DFT results

At the PET-OMat-S (machine-learned potential) level, Ge7C9 (space group P3m1) shows a stiffness matrix element C44 of 93.54 GPa, a νH of 0.191, a longitudinal wave velocity of the polycrystalline aggregate of 7.729 km s⁻¹, a transverse wave speed cT in a polycrystalline solid of 4.779 km s⁻¹ and a Debye temperature from elastic constants of 692.7 K.
At the SevenNet-0 (machine-learned potential) level, Ca1 Cu1 F1 Te1 (space group P4/nmm) (+1.5% biaxial (001) strain at constant perpendicular cell length) (remark: without LO-TO splitting) shows a top zone-centre optical mode of 249 cm^-1.
At the r2SCAN level, Cd1 Mg2 Se5 Zn2 (space group Imm2) (remark: without LO-TO splitting) shows a top zone-centre optical mode of 339 cm^-1.
According to PET-MAD-S 1.6 (machine-learned potential), Cd1 Hg2 S3 Te1 Zn1 (space group Amm2) has a lowest optical phonon frequency at Γ (imaginary shown as negative) of 18.55 cm^-1.
According to PET-OMAD-S (machine-learned potential), Mg4 Pd1 Rh1 (space group P4/mmm) has a stiffness matrix element C44 of 57.07 GPa, a νH of 0.262, a longitudinal wave velocity of the polycrystalline aggregate of 4.843 km s⁻¹, a transverse wave speed cT in a polycrystalline solid of 2.749 km s⁻¹ and a Debye temperature from elastic constants of 353.1 K.
According to BEEF-vdW, Cd1 Nb1 Ni2 (space group P4/mmm) (remark: doubtful) has an average Fermi velocity of 3.451 10⁵ m/s.
At the HSE06 level, In2 Pd1 Sn1 (space group Cmmm) shows an average volume per atom of 24.8 Å3/atom.
At the optB86b-vdW level, Ag4Ge2S4TeSe (space group Cm) (remark: doubtful: it includes the strain energy of another functional's geometry) shows an Ag2GeS2Se–Ag2GeS2Te mixing energy (Cmc21 endmembers as reference) of 2.965 meV per atom.